crystal; symmetry; system; theory; calculated E_gap [eV]; observed
B1 RbCl; -; -; PBE0; 7.00; band gap 8.3 eV
SiO2; No. 5; -; r2SCAN meta-GGA; 6.46; SiO2 (amorphous, fused silica): band gap 9.0 eV (298 K)
InGaNAs; No. 160; -2% uniaxial strain along [0001]; GGA-PBE; 0.00; -
CdHgZnSe3; No. 8; on the lattice of CdHgZnS3; HSE06@PBE; 1.32; -